Compound  Space group  System  Functional  Strain along the (0001) plane normal [%]
rhombohedral Al$_6$Ni  R$\bar{3}$m, #166  biaxially strained by -2.4% in the (0001) plane  DFT-PBEsol  1.651
trigonal Nb$_2$Cr$_2$C$_3$Si  P3m1, #156  biaxially strained by +1% in the (0001) plane  DFT (LDA)  -1.089
hexagonal ZrN  P6$_3$/mmc, #194  biaxially strained by +0.8% in the (0001) plane  DFT-PBEsol  -0.358
rhombohedral SnZnO$_3$  R32, #155  biaxially strained by -2.4% in the (0001) plane  DFT-PBE  2.048
Sn2GeSi2  R3m  +2% biaxial strain in the (0001) plane  DFT-PBEsol  -0.887
trigonal Mg$_2$SrN$_2$  P$\bar{3}$m1, #164  biaxially strained by -3.6% in the (0001) plane  DFT-PBE  2.107
trigonal GeSi$_3$  P3m1, #156  biaxially strained by +2.4% in the (0001) plane  DFT-PBEsol  -0.729
Cs2 O6 S1 Se1 Zn1  R-3m  -0.5% biaxial strain in the (0001) plane  DFT-PBEsol  0.651